Simulation summary

Formula & System & Theory & Remark & C_Q(⁶⁷Zn) [MHz] & Quadrupolar asymmetry \\
\hline
amorphous InGaZnO4 (cooled at 3 K/ps) & Zn atom (bonded to 4 O; 3.97 Å from the defect) at interstitial H (charge -1; as a hydroxyl; nearest metals Ga at 2.6 Å, Ga at 2.6 Å, Zn at 3.1 Å, Zn at 3.1 Å and Zn at 3.2 Å) & r2SCAN & such values missed their lab check; a learned potential made the glass; metals trap two of the electrons, and in HSE06 such forms are almost never as stable as charge +1; includes a lasting rearrangement of the glass & 29.2 & 0.35 \\